Simulation summary

Q: What does PBE0-D3(BJ)/SMD//B3LYP-D4 give for the aqueous cleavage of the Zn-O bond of Zn(OH)(H2O)2-OIn(OH)2(H2O) (a cluster model of an oxide of In, Ga, Zn or Sn, such as IGZO or ITO) by water (extra explicit H2O: 3, medium: pure water, reaction: hydrolysis) (remark: this method missed its lab check; the change with temperature is unreliable; the metal has fewer neighbors than in many solids, so may react far more easily than its film; the metal may hold too few waters; ωB97M-V's barriers on metals are below measured ones; forms with a further bridge, which can be much lower, were left out)?
A: The log10 of the reaction rate per bond in 1/s from the Eyring equation for pure water at 80 °C is 6.5 and the log10 of the reaction rate per bond in 1/s from the Eyring equation for pure water at 160 °C is 6.6.

Q: What does r2SCAN-D4/SMD//B3LYP-D4 give for the aqueous cleavage of the B-O bond of [BF3-OH]⁻ by HF with H3O⁺ (direct reaction with 1 M pre-associated etchant without forming an adduct, 3 extra explicit solvent waters) (remark: this method missed its lab check)?
A: The log10 of the reaction rate per bond in 1/s from the Eyring equation at 25 °C with the preassociated etchant complex at 1 M is -2.2.

Q: What does DLPNO-CCSD(T)/CBS//B3LYP-D4 plus ωB97M-V/SMD solvation give for the aqueous cleavage of the Si-O bond of Si(OSiH3)F2-OSiH3 (a cluster model of SiO2) by HF2⁻ (1 further explicit water, etchant at 1 mol/L, associative path) (remark: this method missed its lab check; the change with temperature is unreliable; with so few waters the barrier may be far off)?
A: The lg(k/s⁻¹) per bond from Eyring theory at 80 °C and c(etchant) = 1 mol/L is 3.9.

Task: estimate the PBE0-D3(BJ)/SMD//B3LYP-D4 result for Ge–O bond cleavage in Ge(OH)3-OH by F⁻ in aqueous solution (associative pathway, 3 additional explicit waters, etchant concentration 1 mol/L) (remark: this method missed its lab check).
Answer: lg(k/s⁻¹) per bond from Eyring theory at 25 °C and c(etchant) = 1 mol/L 1.4